Calculated properties

| Compound | Space group | Functional | Remark | Energy relative to the composition-weighted average of BaC$_2$ and SrC$_2$ in their C2/c forms [meV per atom] |
|---|---|---|---|---|
| BaSr3C8 | C2 | r2SCAN+D3(BJ)-ATM | doubtful: it includes the strain energy of another functional's geometry | 6.312 |